Calculated properties

When Ba2CdTeO6 (R-3, rhombohedral) is calculated with DFT (r2SCAN), the distance to the next valence band is 0.00 eV.
When NaAgNpS3 (P2_1/m, monoclinic) is calculated with DFT (r2SCAN), the distance to the next valence band of its spin is 0.00 eV.
We ran DFT (r2SCAN) on BaLaPd2 (P2_1/m, monoclinic) and found that its energy of formation is -0.72 eV/atom.
When ZnFeP2O7 (P2_1/c, monoclinic) is calculated with r2SCAN+U, the mean Bader basin volume (Zn) is 9.9 Å³, the mean Bader basin volume (Fe) is 10.2 Å³, the mean Bader basin volume (P) is 2.7 Å³ and the mean Bader basin volume (O) is 13.9 Å³.
We ran DFT (r2SCAN) on Ca2ZrSi4O12 (P2_1/m, monoclinic) and found that its electron density of states mass is 1.9 m_e, its effective density of conduction states at 300 K is 6.7e+19 per cm³, its distance to the next conduction band is 0.02 eV, its hole mass is 4.7 m_e, its hole density of states mass is 5.5 m_e and its effective density of valence states at 300 K is 3.3e+20 per cm³.
We ran r2SCAN+rVV10 on SrAl2SnS6 (C2/c) and found that its volume is 22.5 Å³/atom.
When LiEuLuS3 (C2/m, monoclinic) is calculated with DFT (r2SCAN), the net moment is 0.00 μB/atom.
We ran DFT (r2SCAN) on Tb4CoCd (F-43m, cubic) and found that its states at the Fermi level is 0.67 per eV per atom.